1. BiSb3V4O16 [P2]: r2SCAN (remark: doubtful: the cell and its end members may not have kept one structure) ΔE_mix vs. Pbcn BiVO4 and Pbcn SbVO4 2.077 meV per atom